SbTaCl$_{8}$ in Cmmm, No. 65, at 1 gigapascals / HSE06@PBE / theoretical E$_{gap}$ 1.97 eV
InAl$_{5}$N$_{3}$As$_{3}$ in P3m1, No. 156, using the InAl$_{5}$N$_{3}$P$_{3}$ cell parameters / GGA-PBE / theoretical E$_{gap}$ 0.00 eV